Simulation summary

At the r2SCAN meta-GGA level, BaB2S6 (Cmce, #64) shows an effective electron mass in the c direction of 1.1 mₑ, an electron effective mass along the b axis of 1.1 mₑ and an a-axis electron effective mass of 7.5 mₑ.